Relaxed structures from a DFT study of interstitial H in amorphous In-Mg oxide (In:Mg = 5:1)

They can include metastable forms and reference structures, such as a clean host or a free molecule. Learned potentials proposed many of the starting structures, and made any amorphous part.

A periodic cell (HIn50Mg10O85, charge -1), relaxed in r2SCAN:
146
Lattice="12.3236 0 0 0 12.3236 0 0 0 12.3236" pbc="T T T"
O 4.268 5.539 0.048
O 6.393 7.402 0.172
O 8.882 1.68 0.436
O 11.265 6.495 0.354
In 1.071 6.612 0.418
In 6.292 5.248 0.454
O 9.372 8.757 0.539
O 10.807 11.45 0.651
O 3.333 2.857 0.793
O 12.047 3.307 1.156
In 11.822 0.878 1.335
O 6.428 3.339 1.461
O 2.021 10.185 1.494
O 4.112 0.278 1.621
O 1.534 1.213 1.73
O 9.162 5.046 1.734
O 4.033 7.742 1.696
In 12.085 9.809 1.654
Mg 6.035 11.827 1.708
O 1.739 5.365 1.933
O 8.317 11.638 1.926
In 10.051 7.122 2.087
O 0.683 7.839 2.089
Mg 6.037 7.914 2.205
In 1.708 3.272 2.255
O 6.261 9.977 2.348
In 4.758 2.244 2.445
In 3.796 5.745 2.383
O 5.966 5.822 2.484
In 8.53 9.703 2.532
In 8.635 1.229 2.711
In 10.843 3.863 2.809
O 8.127 7.633 2.838
O 0.165 11.532 2.772
In 2.408 11.86 2.79
In 2.571 8.644 2.892
O 6.48 1.067 2.99
O 10.784 1.477 3.021
O 10.598 9.049 3.036
In 7.459 4.544 3.228
O 3.584 3.837 3.281
O 11.025 5.924 3.527
Mg 0.772 6.12 3.626
O 9.003 3.184 3.691
O 0.409 3.771 3.89
O 3.579 10.366 3.99
O 2.835 6.761 4.151
O 5.732 8.043 4.194
In 5.716 10.175 4.419
In 11.821 0.166 4.455
O 1.136 8.989 4.471
O 7.949 9.808 4.599
O 4.224 1.62 4.678
O 6.158 3.614 4.715
O 8.583 0.708 4.858
O 1.632 12.244 4.903
O 8.258 5.583 5.018
In 7.791 7.709 4.97
In 6.371 1.496 5.144
In 11.435 9.102 5.069
Mg 4.041 3.656 5.202
O 10.78 11.001 5.45
In 4.49 7.115 5.496
In 9.572 2.41 5.626
In 10.386 5.93 5.614
O 0.307 6.071 5.693
In 2.245 10.281 5.742
O 6.281 11.809 5.776
O 11.54 1.584 5.947
In 0.49 3.925 6.021
O 9.896 7.893 5.999
In 8.692 11.153 5.984
In 2.801 1.143 6.211
O 10.695 4.039 6.331
O 4.58 5.224 6.336
Mg 1.565 7.446 6.296
H 5.63 9.54 6.335
O 2.389 3.201 6.385
In 6.791 4.792 6.419
O 3.306 8.56 6.508
O 6.565 7.046 6.618
O 7.734 2.624 6.719
O 0.478 9.093 6.852
O 3.162 11.566 7.2
O 4.873 1.608 7.426
O 8.267 9.666 7.533
In 5.253 11.795 7.601
O 9.478 12.153 7.659
In 11.496 0.69 7.84
In 6.433 8.726 7.915
O 1.369 1.184 7.998
O 2.439 6.681 8.007
O 9.421 5.763 8.113
Mg 9.327 7.945 8.122
In 8.181 1.322 8.316
Mg 4.292 5.649 8.31
O 0.386 4.189 8.363
Mg 10.681 4.186 8.446
O 6.281 4.642 8.473
O 10.274 2.219 8.629
Mg 1.977 2.974 8.577
In 3.402 8.566 8.679
In 12.276 9.33 8.794
O 5.041 10.028 8.808
O 6.859 12.099 8.909
In 5.324 2.792 9.04
O 12.24 11.472 9.031
O 3.538 4.066 9.151
Mg 8.794 10.786 9.153
In 2.168 11.982 9.238
In 1.126 5.905 9.335
O 7.562 7.705 9.311
In 7.855 5.622 9.499
O 10.231 9.267 9.46
O 1.977 9.815 9.454
O 4.691 7.199 9.56
O 12.088 7.374 9.597
O 7.821 2.328 10.06
O 3.969 0.203 10.27
O 9.665 12.136 10.435
O 1.996 2.398 10.668
O 10.704 3.954 10.664
In 5.626 11.186 10.657
In 9.814 1.962 10.759
O 9.226 6.727 10.915
O 7.628 10.284 10.892
O 5.187 2.849 11.059
In 11.699 11.546 11.069
O 1.385 5.057 11.243
In 10.845 8.062 11.199
In 3.388 3.985 11.303
In 0.254 3.266 11.425
O 7.673 4.612 11.395
In 7.849 8.304 11.377
O 1.558 11.844 11.387
O 11.694 1.356 11.539
O 2.285 7.724 11.48
O 4.348 9.754 11.585
In 4.391 7.631 11.728
In 2.221 9.835 11.726
O 12.28 9.516 11.784
In 6.929 2.231 11.998
In 2.989 0.969 12.122
In 9.692 5.07 12.07
O 6.519 0.12 12.188
In 8.651 11.709 12.217

A periodic cell (HIn50Mg10O85, charge -1), relaxed in HSE06:
146
Lattice="12.3236 0 0 0 12.3236 0 0 0 12.3236" pbc="T T T"
O 4.269 5.53 0.04
O 6.387 7.401 0.157
O 8.857 1.653 0.442
In 6.286 5.243 0.436
O 11.266 6.517 0.356
In 1.068 6.608 0.428
O 9.357 8.751 0.541
O 10.825 11.453 0.666
O 3.324 2.84 0.781
O 12.068 3.308 1.178
In 11.837 0.865 1.358
O 6.419 3.332 1.423
O 2.03 10.183 1.5
O 4.104 0.284 1.632
O 9.174 5.049 1.715
O 4.043 7.736 1.698
In 12.095 9.809 1.661
Mg 6.03 11.826 1.709
O 1.534 1.215 1.763
O 1.748 5.364 1.937
O 8.325 11.622 1.919
In 10.046 7.124 2.081
O 0.701 7.84 2.097
Mg 6.041 7.909 2.203
In 1.711 3.276 2.27
In 4.761 2.244 2.424
In 3.805 5.747 2.377
O 6.262 9.984 2.365
O 5.981 5.804 2.464
In 8.535 9.702 2.544
In 8.643 1.211 2.701
In 10.853 3.867 2.804
O 8.136 7.642 2.845
O 0.181 11.516 2.791
In 2.407 11.854 2.795
In 2.582 8.643 2.889
O 6.484 1.079 2.972
O 10.78 1.447 3.023
O 10.607 9.039 3.026
In 7.468 4.536 3.218
O 3.6 3.831 3.261
O 11.027 5.922 3.513
Mg 0.777 6.173 3.607
O 9.017 3.18 3.671
O 0.399 3.745 3.894
O 3.577 10.357 3.991
O 2.863 6.766 4.126
O 5.738 8.034 4.194
In 5.72 10.165 4.42
In 11.825 0.153 4.463
O 1.142 8.969 4.489
O 7.953 9.805 4.61
O 4.237 1.634 4.697
O 6.181 3.613 4.716
O 8.564 0.703 4.846
O 1.64 12.243 4.912
O 8.254 5.581 5.01
In 7.791 7.707 4.966
In 6.378 1.486 5.119
In 11.437 9.095 5.066
Mg 4.043 3.653 5.189
O 10.765 10.982 5.417
In 4.482 7.129 5.489
In 9.565 2.4 5.613
In 10.385 5.917 5.585
O 0.313 6.088 5.67
In 2.251 10.281 5.736
O 6.252 11.809 5.766
O 11.49 1.535 5.959
In 0.506 3.969 6.008
O 9.908 7.871 5.983
In 8.705 11.154 5.984
In 2.806 1.146 6.218
O 10.706 4.034 6.307
O 4.574 5.239 6.321
Mg 1.545 7.469 6.316
H 5.622 9.521 6.322
O 2.376 3.197 6.372
In 6.776 4.806 6.401
O 3.3 8.557 6.513
O 6.572 7.052 6.61
O 7.746 2.593 6.721
O 0.463 9.112 6.859
O 3.159 11.566 7.197
O 4.826 1.601 7.459
O 8.282 9.668 7.533
In 5.249 11.805 7.595
O 9.469 12.156 7.665
In 11.491 0.693 7.861
In 6.455 8.737 7.899
O 1.372 1.179 8.012
O 2.413 6.698 8.02
O 9.426 5.751 8.129
Mg 9.335 7.937 8.133
In 8.183 1.323 8.335
O 0.381 4.211 8.348
Mg 4.254 5.667 8.3
Mg 10.679 4.173 8.434
O 6.288 4.637 8.446
Mg 1.954 2.977 8.584
O 10.287 2.212 8.658
In 3.409 8.579 8.678
In 12.284 9.341 8.799
O 5.057 10.026 8.786
O 6.837 12.121 8.909
In 5.286 2.827 9.014
O 12.237 11.479 9.052
O 3.516 4.081 9.151
Mg 8.816 10.779 9.158
In 2.169 11.981 9.244
In 1.108 5.909 9.341
O 7.551 7.706 9.307
In 7.847 5.634 9.481
O 10.245 9.265 9.453
O 1.983 9.82 9.455
O 4.663 7.199 9.56
O 12.111 7.4 9.62
O 7.858 2.31 10.091
O 3.948 0.18 10.303
O 9.679 12.126 10.457
In 5.621 11.178 10.649
O 1.981 2.411 10.68
O 10.707 3.945 10.703
In 9.826 1.955 10.787
O 9.24 6.759 10.898
O 7.629 10.281 10.891
O 5.199 2.868 11.026
In 11.708 11.555 11.09
O 1.379 5.062 11.242
In 10.85 8.081 11.203
In 3.384 3.978 11.304
O 7.672 4.664 11.371
In 7.847 8.304 11.377
O 1.556 11.84 11.399
In 0.252 3.272 11.456
O 2.285 7.735 11.526
O 11.696 1.361 11.574
O 4.344 9.742 11.56
In 4.385 7.626 11.726
In 2.224 9.835 11.733
O 12.276 9.526 11.8
In 6.911 2.201 11.984
In 9.682 5.106 12.05
In 2.974 0.962 12.128
O 6.507 0.102 12.185
In 8.646 11.706 12.217

A periodic cell (HIn50Mg10O85, charge +1), relaxed in r2SCAN:
146
Lattice="12.3236 0 0 0 12.3236 0 0 0 12.3236" pbc="T T T"
O 4.276 5.606 0.11
O 6.406 7.396 0.16
O 8.893 1.715 0.43
O 11.303 6.477 0.397
In 1.096 6.616 0.394
In 6.329 5.268 0.487
O 9.422 8.748 0.582
O 10.803 11.441 0.64
O 3.328 2.882 0.8
O 12.01 3.335 1.154
In 11.786 0.887 1.331
H 4.339 9.008 1.256
O 6.417 3.374 1.516
O 2.033 10.178 1.47
O 4.105 0.283 1.586
O 4.169 8.123 1.644
In 12.073 9.806 1.619
Mg 6.053 11.871 1.636
O 1.506 1.222 1.703
O 9.114 5.076 1.775
O 1.776 5.372 1.912
O 8.329 11.668 1.919
In 10.042 7.121 2.105
O 0.71 7.835 2.082
In 1.685 3.267 2.249
O 6.277 10.003 2.22
Mg 6.166 7.921 2.253
In 3.818 5.642 2.359
In 4.748 2.222 2.463
O 5.917 5.892 2.523
In 8.598 9.743 2.531
In 8.604 1.241 2.747
In 10.83 3.855 2.847
O 0.161 11.512 2.765
In 2.378 11.878 2.751
O 8.133 7.68 2.885
In 2.516 8.67 2.927
O 6.451 1.027 3.008
O 10.755 1.468 3.028
O 10.629 9.046 3.047
O 3.562 3.787 3.308
In 7.437 4.551 3.265
O 11.004 5.924 3.548
Mg 0.743 6.125 3.591
O 8.991 3.191 3.725
O 0.415 3.797 3.882
O 2.978 6.796 3.978
O 3.546 10.406 3.953
O 5.743 8.217 4.238
In 5.698 10.315 4.228
In 11.789 0.146 4.444
O 1.157 8.898 4.541
O 7.919 9.882 4.564
O 4.22 1.583 4.705
O 6.159 3.585 4.724
O 8.487 0.709 4.914
O 1.598 12.243 4.891
In 7.792 7.803 5.036
O 8.198 5.644 5.056
In 11.44 9.105 5.081
In 6.343 1.447 5.192
Mg 4.065 3.629 5.22
In 4.526 7.127 5.444
O 10.74 10.986 5.438
In 10.367 5.938 5.628
In 9.556 2.407 5.655
O 0.344 6.11 5.663
In 2.238 10.323 5.733
O 6.149 11.666 5.798
O 11.495 1.551 5.938
In 0.521 3.98 6.016
O 9.895 7.91 6.017
In 8.662 11.13 6.017
In 2.739 1.153 6.191
O 10.721 4.046 6.308
O 4.608 5.24 6.297
Mg 1.549 7.515 6.29
O 2.407 3.218 6.392
In 6.797 4.77 6.43
O 3.386 8.622 6.435
O 6.472 7.184 6.63
O 7.736 2.641 6.75
O 0.51 9.164 6.877
O 3.138 11.605 7.208
O 4.964 1.679 7.419
O 8.15 9.605 7.544
In 5.207 11.88 7.667
O 9.459 12.111 7.678
In 11.486 0.681 7.833
O 1.353 1.211 7.993
O 2.461 6.732 7.972
O 9.457 5.755 8.108
Mg 9.331 7.925 8.134
In 6.403 8.582 8.17
In 8.183 1.306 8.325
O 0.415 4.209 8.339
Mg 4.314 5.675 8.254
Mg 10.715 4.175 8.428
O 6.31 4.71 8.482
O 10.269 2.213 8.612
Mg 2.007 2.993 8.573
In 3.357 8.624 8.581
O 5.03 10.019 8.693
In 12.264 9.349 8.81
O 6.862 12.081 8.928
O 12.237 11.483 9.039
In 5.384 2.852 9.062
O 3.558 4.129 9.165
Mg 8.769 10.762 9.159
In 2.144 12.012 9.238
In 1.161 5.908 9.308
O 4.778 7.3 9.411
O 7.66 7.616 9.413
O 10.22 9.243 9.461
O 1.981 9.834 9.465
In 7.96 5.533 9.555
O 12.138 7.383 9.596
O 7.801 2.372 10.026
O 3.991 0.193 10.224
O 9.656 12.145 10.426
In 9.815 1.97 10.743
O 2.02 2.409 10.66
O 10.718 3.949 10.656
In 5.652 11.205 10.655
O 7.625 10.258 10.907
O 9.278 6.666 10.998
O 5.202 2.913 11.082
In 11.702 11.555 11.069
O 1.402 5.063 11.228
In 10.884 8.013 11.195
In 3.395 4.014 11.32
In 0.268 3.262 11.423
In 7.928 8.29 11.437
O 1.576 11.848 11.382
O 11.696 1.359 11.538
O 7.71 4.566 11.46
In 4.476 7.608 11.544
O 2.369 7.714 11.481
O 4.399 9.742 11.599
In 2.233 9.83 11.698
O 12.296 9.501 11.766
In 6.956 2.294 12.004
O 6.542 0.17 12.15
In 2.993 0.989 12.102
In 9.758 5.011 12.144
In 8.651 11.742 12.206

A periodic cell (HIn50Mg10O85, charge +1), relaxed in HSE06:
146
Lattice="12.3236 0 0 0 12.3236 0 0 0 12.3236" pbc="T T T"
O 4.272 5.601 0.103
O 6.396 7.395 0.141
O 8.87 1.693 0.442
O 11.303 6.497 0.396
In 1.095 6.613 0.404
In 6.317 5.266 0.464
O 9.4 8.741 0.588
O 10.825 11.444 0.655
O 3.322 2.865 0.786
O 12.038 3.336 1.178
H 4.34 9.004 1.254
In 11.806 0.871 1.354
O 6.411 3.376 1.48
O 2.038 10.176 1.478
O 4.098 0.289 1.596
In 12.083 9.808 1.629
Mg 6.05 11.871 1.635
O 1.511 1.223 1.739
O 4.175 8.131 1.658
O 9.127 5.077 1.757
O 1.79 5.37 1.912
O 8.343 11.65 1.913
In 10.036 7.125 2.099
O 0.721 7.834 2.09
O 6.28 10.012 2.239
In 1.691 3.269 2.26
Mg 6.169 7.918 2.253
In 4.753 2.223 2.435
In 3.827 5.643 2.356
O 5.929 5.878 2.499
In 8.6 9.739 2.547
In 8.62 1.226 2.728
In 10.838 3.858 2.838
O 0.177 11.501 2.785
In 2.381 11.87 2.759
O 8.138 7.686 2.894
In 2.517 8.669 2.931
O 6.46 1.046 2.979
O 10.76 1.446 3.032
O 10.635 9.037 3.039
In 7.444 4.542 3.247
O 3.58 3.78 3.286
O 10.996 5.921 3.536
Mg 0.736 6.138 3.576
O 9.005 3.187 3.705
O 0.413 3.802 3.883
O 3.006 6.801 3.962
O 3.543 10.401 3.958
O 5.746 8.211 4.241
In 5.696 10.3 4.229
In 11.797 0.134 4.456
O 1.158 8.903 4.55
O 7.921 9.875 4.581
O 4.235 1.594 4.721
O 6.179 3.58 4.715
O 8.476 0.701 4.895
O 1.606 12.247 4.906
In 7.788 7.798 5.035
In 6.352 1.434 5.148
O 8.183 5.639 5.055
In 11.441 9.093 5.077
Mg 4.065 3.622 5.206
In 4.521 7.135 5.444
O 10.733 10.966 5.412
In 9.547 2.395 5.64
In 10.358 5.924 5.602
O 0.347 6.123 5.644
In 2.241 10.325 5.731
O 6.122 11.672 5.776
O 11.448 1.507 5.952
In 0.531 4.018 6.006
O 9.901 7.886 6.003
In 8.683 11.129 6.016
In 2.753 1.156 6.205
O 10.726 4.04 6.285
O 4.609 5.245 6.282
Mg 1.536 7.529 6.301
O 2.39 3.212 6.374
In 6.785 4.757 6.413
O 3.374 8.615 6.436
O 6.464 7.207 6.625
O 7.741 2.61 6.749
O 0.497 9.172 6.879
O 3.137 11.601 7.209
O 4.9 1.667 7.455
O 8.167 9.61 7.55
In 5.208 11.881 7.648
O 9.447 12.119 7.682
In 11.484 0.686 7.855
O 1.358 1.206 8.009
O 2.441 6.742 7.985
O 9.457 5.742 8.126
Mg 9.337 7.919 8.146
Mg 4.287 5.686 8.242
In 6.421 8.595 8.159
In 8.185 1.311 8.346
O 0.408 4.229 8.322
Mg 10.711 4.162 8.418
O 6.314 4.693 8.456
O 10.284 2.207 8.641
Mg 1.982 2.995 8.578
In 3.363 8.632 8.574
O 5.041 10.015 8.665
In 12.274 9.357 8.812
O 6.833 12.107 8.927
In 5.328 2.877 9.039
O 12.236 11.488 9.056
O 3.535 4.141 9.164
Mg 8.793 10.757 9.164
In 2.149 12.008 9.244
In 1.144 5.911 9.311
O 4.756 7.301 9.41
O 7.646 7.616 9.412
In 7.945 5.544 9.539
O 10.238 9.239 9.453
O 1.99 9.834 9.465
O 12.163 7.407 9.618
O 7.852 2.351 10.063
O 3.969 0.177 10.266
O 9.672 12.134 10.449
In 5.649 11.208 10.649
O 2.006 2.423 10.674
O 10.725 3.941 10.696
In 9.832 1.963 10.771
O 7.625 10.258 10.904
O 9.29 6.702 10.978
O 5.22 2.947 11.052
In 11.711 11.562 11.088
O 1.399 5.071 11.225
In 10.891 8.032 11.198
In 3.39 4.01 11.321
O 7.708 4.612 11.436
In 7.923 8.293 11.437
O 1.573 11.842 11.39
In 0.268 3.269 11.454
In 4.469 7.608 11.537
O 2.371 7.726 11.531
O 11.701 1.363 11.575
O 4.396 9.736 11.578
In 2.236 9.832 11.707
O 12.293 9.509 11.783
In 6.948 2.277 11.989
O 6.535 0.16 12.148
In 2.977 0.981 12.109
In 9.744 5.052 12.12
In 8.647 11.74 12.208

A periodic cell (HIn50Mg10O85, charge +1), relaxed in r2SCAN:
146
Lattice="12.3236 0 0 0 12.3236 0 0 0 12.3236" pbc="T T T"
O 4.37 5.566 0.04
O 6.457 7.423 0.223
O 11.329 6.519 0.412
In 1.134 6.671 0.399
O 8.83 1.676 0.456
In 6.385 5.258 0.525
O 9.453 8.796 0.587
O 10.857 11.486 0.652
O 3.215 2.856 0.762
Mg 5.253 11.087 0.988
O 12.022 3.397 1.159
In 11.867 0.912 1.374
O 4.043 0.28 1.486
O 6.35 3.304 1.486
O 2.097 10.219 1.47
In 12.072 9.815 1.624
O 4.108 7.783 1.726
O 9.138 5.092 1.793
O 1.793 5.444 1.933
O 8.498 11.685 2.03
O 1.437 1.336 2.135
In 10.058 7.15 2.127
O 0.727 7.898 2.068
O 6.281 10.006 2.223
In 1.701 3.368 2.288
Mg 6.118 7.912 2.271
In 4.669 2.206 2.405
In 3.84 5.773 2.401
O 6.01 5.848 2.549
In 8.602 9.75 2.578
H 6.521 0.185 2.747
In 8.724 1.268 2.761
O 0.162 11.483 2.779
In 2.354 11.9 2.77
In 10.872 3.919 2.872
O 8.139 7.702 2.907
In 2.589 8.666 2.885
O 6.517 1.113 3.031
O 10.819 1.523 3.06
O 10.638 9.05 3.071
O 3.627 3.862 3.273
In 7.474 4.569 3.32
O 11.012 5.977 3.586
Mg 0.771 6.158 3.643
O 9.024 3.212 3.73
O 0.44 3.928 3.923
O 3.58 10.434 3.928
O 2.888 6.781 4.177
In 5.707 10.313 4.237
O 5.74 8.21 4.26
In 11.815 0.155 4.45
O 1.195 8.933 4.514
O 4.233 1.609 4.642
O 7.895 9.899 4.599
O 6.204 3.581 4.768
O 1.591 12.216 4.913
O 8.475 0.751 4.95
O 8.228 5.658 5.103
In 7.804 7.813 5.056
In 11.481 9.117 5.085
Mg 4.102 3.679 5.197
In 6.342 1.506 5.328
O 10.746 10.994 5.429
In 4.54 7.13 5.502
In 9.588 2.436 5.664
In 10.389 5.97 5.684
O 0.318 6.163 5.737
In 2.275 10.319 5.728
O 6.131 11.702 5.774
O 11.51 1.564 5.945
In 0.548 4.037 6.045
O 9.907 7.949 6.034
In 8.688 11.148 6.034
In 2.715 1.184 6.119
Mg 1.635 7.519 6.228
O 10.747 4.06 6.339
O 4.671 5.238 6.349
O 2.442 3.244 6.375
In 6.836 4.784 6.482
O 3.445 8.667 6.486
O 6.496 7.201 6.666
O 7.815 2.705 6.811
O 0.565 9.171 6.876
O 3.153 11.659 7.162
O 5.117 1.727 7.362
O 8.173 9.63 7.562
In 5.192 11.915 7.647
O 9.515 12.125 7.695
In 11.511 0.721 7.847
O 1.361 1.244 7.959
O 2.528 6.72 7.974
O 9.504 5.783 8.129
Mg 9.358 7.96 8.133
In 6.43 8.595 8.202
In 8.241 1.323 8.349
O 0.446 4.222 8.346
Mg 4.401 5.7 8.329
Mg 10.736 4.183 8.45
O 6.36 4.723 8.547
Mg 2.06 3.015 8.558
In 3.384 8.602 8.635
O 10.274 2.225 8.683
O 5.053 10.04 8.696
In 12.305 9.367 8.807
O 6.92 12.069 8.843
In 5.474 2.835 9.101
O 12.257 11.51 9.055
O 3.656 4.11 9.171
Mg 8.836 10.775 9.171
In 2.143 12.015 9.167
In 1.182 5.933 9.289
O 7.711 7.64 9.425
O 4.813 7.36 9.533
O 10.268 9.262 9.456
O 2.024 9.863 9.476
In 8.01 5.567 9.588
O 12.196 7.421 9.633
O 4.065 0.172 9.988
O 7.697 2.312 10.072
In 5.76 11.21 10.484
O 9.641 12.174 10.489
O 2.025 2.463 10.586
O 10.721 3.952 10.681
In 9.789 1.988 10.818
O 7.683 10.251 10.887
O 9.315 6.687 11.021
O 5.038 2.596 11.112
In 11.724 11.613 11.083
O 1.428 5.114 11.226
In 10.916 8.056 11.21
In 3.412 4.057 11.31
In 0.299 3.294 11.434
O 1.675 11.946 11.356
O 7.735 4.562 11.467
O 2.415 7.812 11.5
In 7.955 8.292 11.459
O 11.713 1.401 11.588
In 2.252 9.916 11.713
In 3.219 1.078 11.846
In 4.482 7.7 11.791
O 0.007 9.565 11.754
O 4.507 9.956 11.783
In 6.862 2.154 12.065
O 6.46 0.011 12.196
In 9.794 5.036 12.17
In 8.632 11.709 12.29

A periodic cell (HIn50Mg10O85, charge +1), relaxed in HSE06:
146
Lattice="12.3236 0 0 0 12.3236 0 0 0 12.3236" pbc="T T T"
O 4.361 5.558 0.025
O 6.448 7.417 0.207
O 11.33 6.541 0.41
In 1.133 6.666 0.41
O 8.808 1.65 0.463
In 6.365 5.244 0.502
O 9.432 8.787 0.594
O 3.203 2.835 0.747
O 10.886 11.488 0.672
Mg 5.247 11.08 0.982
O 12.053 3.39 1.188
In 11.884 0.902 1.4
O 6.329 3.288 1.432
O 4.039 0.281 1.485
O 2.109 10.215 1.476
In 12.084 9.817 1.634
O 4.113 7.772 1.734
O 9.161 5.094 1.779
O 1.804 5.44 1.933
O 8.5 11.666 2.019
In 10.057 7.155 2.123
O 0.741 7.899 2.073
O 1.441 1.333 2.176
O 6.271 10.008 2.23
In 1.705 3.366 2.301
Mg 6.122 7.903 2.267
In 4.671 2.207 2.376
In 3.846 5.774 2.402
O 6.026 5.823 2.525
In 8.606 9.745 2.588
H 6.506 0.202 2.737
In 8.729 1.247 2.755
O 0.182 11.468 2.801
In 2.357 11.89 2.774
In 10.879 3.928 2.862
O 8.146 7.706 2.918
In 2.592 8.661 2.887
O 6.517 1.126 3.019
O 10.814 1.492 3.068
O 10.645 9.044 3.063
O 3.642 3.853 3.252
In 7.492 4.576 3.32
O 11.007 5.978 3.579
Mg 0.771 6.17 3.635
O 9.037 3.209 3.708
O 0.436 3.934 3.924
O 3.574 10.427 3.932
O 2.912 6.782 4.163
In 5.706 10.303 4.229
O 5.741 8.205 4.26
In 11.819 0.14 4.461
O 1.198 8.925 4.527
O 7.896 9.898 4.609
O 4.235 1.623 4.66
O 6.225 3.579 4.765
O 8.457 0.75 4.943
O 1.591 12.21 4.93
O 8.215 5.659 5.109
In 7.8 7.815 5.056
In 11.484 9.108 5.081
Mg 4.102 3.673 5.184
In 6.338 1.502 5.314
O 10.737 10.973 5.406
In 4.535 7.141 5.502
In 9.584 2.428 5.647
In 10.388 5.962 5.665
O 0.321 6.176 5.724
In 2.279 10.319 5.726
O 6.102 11.703 5.752
O 11.467 1.52 5.959
In 0.559 4.074 6.039
O 9.913 7.931 6.024
In 8.704 11.148 6.034
In 2.71 1.184 6.12
Mg 1.62 7.537 6.246
O 10.756 4.057 6.316
O 4.675 5.246 6.335
O 2.427 3.237 6.362
In 6.827 4.772 6.471
O 3.433 8.662 6.49
O 6.487 7.229 6.66
O 7.839 2.699 6.814
O 0.556 9.187 6.879
O 3.161 11.666 7.161
O 5.141 1.723 7.371
O 8.187 9.638 7.564
In 5.202 11.913 7.631
O 9.501 12.136 7.699
In 11.504 0.725 7.869
O 1.365 1.238 7.969
O 2.509 6.73 7.99
O 9.507 5.771 8.142
Mg 9.365 7.961 8.141
In 6.446 8.61 8.192
O 0.44 4.243 8.332
Mg 4.379 5.709 8.32
In 8.239 1.334 8.364
Mg 10.732 4.17 8.439
O 6.362 4.716 8.526
Mg 2.033 3.018 8.565
In 3.39 8.605 8.633
O 10.287 2.218 8.711
O 5.065 10.04 8.679
In 12.313 9.379 8.809
O 6.901 12.09 8.849
In 5.439 2.858 9.078
O 12.257 11.517 9.072
O 3.638 4.115 9.165
Mg 8.854 10.775 9.177
In 2.147 12.008 9.167
In 1.164 5.938 9.296
O 7.7 7.645 9.421
O 10.285 9.262 9.446
O 4.794 7.363 9.531
O 2.033 9.862 9.476
In 8 5.584 9.569
O 12.219 7.447 9.65
O 4.045 0.157 10.021
O 7.744 2.302 10.105
In 5.756 11.205 10.477
O 9.659 12.161 10.514
O 2.006 2.476 10.595
O 10.723 3.942 10.724
In 9.798 1.98 10.845
O 7.683 10.247 10.887
O 9.333 6.726 10.995
O 5.048 2.615 11.078
In 11.736 11.624 11.104
O 1.421 5.117 11.224
In 10.924 8.076 11.21
In 3.402 4.048 11.306
O 7.735 4.626 11.444
O 1.672 11.939 11.359
In 0.294 3.299 11.465
O 2.415 7.822 11.542
In 7.95 8.291 11.46
O 11.715 1.405 11.626
In 2.251 9.916 11.721
In 3.199 1.07 11.841
In 4.475 7.696 11.796
O 0.004 9.574 11.77
O 4.505 9.951 11.775
In 6.849 2.12 12.045
In 9.777 5.082 12.145
O 6.452 12.318 12.185
In 8.628 11.704 12.29
